Calculated properties

crystal, space group, system, functional, result
Mg2Ti3O8, P63mc, -, DFT-LDA, calculated maximum gap around the Fermi energy 2.701 eV; calculated gap between the highest occupied and lowest unoccupied levels 2.701 eV
Al5GaAs6, P31m, -, DFT (PBE), lattice constant a 7.003 angstrom; lattice constant c 6.648 angstrom; crystal density 3.848 g/cc; mean NN distance 2.478 angstrom; shortest interatomic distance 2.476 angstrom
rhombohedral boron nitride, -, "freestanding sheet, 5-layer-thick film", DFT (PBEsol), effective mass of electrons 0.48 m_e
orthorhombic VNbO₄, "F222, #22", -, PET-OMat-S (machine-learned potential), atomic volume 12.9 A^3/atom
hexagonal ZrReSi(101̄0) surface, "P6̄2m, #189", 12.0 Å thin film, DFT (PBEsol), mean NN distance 2.561 angstrom; height difference between the highest and lowest nuclei in the film 10.59 angstrom; shortest interatomic distance 2.421 angstrom
cubic RhAl₃, "Pm3̄m, #221", "neutral antisite Al on the Rh sublattice, cell size N_atoms = 32", LAK, electronic density of states near the Fermi level (within about 0.4 eV) 0.290 states/eV per atom
rhombohedral ScAlN₂(101̄0) surface, "R3̄m, #166", 3.5 Å thin film, DFT (PBEsol), ionisation energy 4.42 eV
monoclinic WMoS₃Se, "Cm, #8", "freestanding sheet, layer number N = 1", DFT (PBE), calculated band gap 1.81 eV
monoclinic CsO₃Cl, "P2₁/m, #11", -, PBE0@PBE, calculated maximum gap around the Fermi energy 8.030 eV; calculated gap between the highest occupied and lowest unoccupied levels 8.030 eV
orthorhombic Sr₂PdO₃, "Immm, #71", "neutral Pd self-interstitial, 30-atom cell, chemical potentials of the pure elements", MACE-MPA-0+D3(BJ) (machine-learned potential), energy of formation 2.95 eV
hexagonal Zr₃Ti₂Si₃, "P6₃/mcm, #193", -, SCAN, electronic density of states near the Fermi level (within about 0.4 eV) 0.546 states/eV per atom
monoclinic Si₅C₂Ge₃, "C2, #5", "Sn substitutional on Ge (site 1 of 2), 1 in every 9 substituted", LAK, calculated maximum gap around the Fermi energy 1.188 eV; calculated gap between the highest occupied and lowest unoccupied levels 1.188 eV